DFT results

- RbCuTe2(1 0 0) (P2_1/c): r2SCAN+rVV10 surface energy 0.2 J/m2
- EuH (Fm-3m), (111) surface: DFT (r2SCAN) surface energy 0.7 J/m2